Calculated properties

Task: estimate the r²SCAN ΔSCF result for a Ga atom (neighbours O at 1.82, 1.83, 1.87 and 1.89 Å; nearest metal In at 3.01 Å; 2.6 Å from the defect) at interstitial H (charge +1; as a hydroxyl; nearest metals Zn at 2.4 Å, Zn at 2.5 Å, Zn at 2.6 Å, Ga at 2.6 Å and In at 2.6 Å) in amorphous phase of InGaZnO4 (270 K/ps quench) (remark: not checked against measurements; a learned potential made the glass; without the cell's charged background, about 0.2 eV higher per unit of positive charge).
Answer: Ga 2p XPS binding energy shift vs. the mean over Ga atoms in the defect-free film -0.08 eV